Simulation summary

Crystal & Case & Functional & Remark & Result \\
\hline
Co_2 on TiN(111) terminated by a complete O layer in the sites of the next N layer, with one-third of the O atoms carrying H & no reaction with the surface & RPBE & the same calculation in r2SCAN+rVV10 missed its lab check; rests on an intact structure that is metastable against reacting with the surface; an idealized termination & energy of the heaped or upright form relative to the flat-lying form -0.01 eV \\
Zn-doped GaAlAs$_2$ (P-4m2, 3.12% of Al sites substituted, 3.4×10²⁰ cm⁻³) & ordered alloy, periodic dopants in charge state q = 0, undoped lattice parameters from r2SCAN, w/o SOC & LAK on r2SCAN geometries & the same calculation in HSE06 missed its lab check & calculated change in E$_g$ on adding as many holes to the undoped host in jellium 0.004 eV; absorption-edge blueshift for the pristine host with as many holes and a uniform compensating background 0.156 eV; hole optical effective mass (undoped host, same hole concentration, jellium background) 0.484 m0; unscreened plasma energy E$_p$ of the host crystal with the same hole density compensated by jellium instead of dopant ions 0.988 eV \\